chalcopyrite SnBeAs$_{2}$ by r2SCAN+rVV10 => mass density 5.24 g/cm³, formation energy with respect to competing phases -77 meV/atom, atomization energy per atom 3.62 eV atom⁻¹
1T-ZrTe2 [P-3m1] by r2SCAN+rVV10 => mass density 6.20 g/cm³, formation energy with respect to competing phases -72 meV/atom, atomization energy per atom 4.72 eV atom⁻¹, DOS at E$_{F}$ 0.20 per eV per atom; vs experimental value: density 6.38 g/cm³, cohesive energy 4.58 eV per atom (heats of formation)
ZrBi$_{4}$Si$_{5}$O$_{18}$ [Pm, #6] by DFT-r2SCAN => mass density 5.67 g/cm³, formation energy with respect to competing phases 67 meV/atom, atomization energy per atom 5.66 eV atom⁻¹
PbAgSbTe$_{3}$ [P3m1, #156] by r2SCAN+rVV10 => mass density 7.53 g/cm³, formation energy with respect to competing phases 30 meV/atom, atomization energy per atom 2.95 eV atom⁻¹